According to r2SCAN, trigonal B7 Hf1 Hg1 Sc3 in P3̄ has a heat of formation of -0.86 eV atom⁻¹. According to r2SCAN, monoclinic As2 C6 Sn2 Ta2 Ti7 in P2/m has a heat of formation of -0.83 eV atom⁻¹.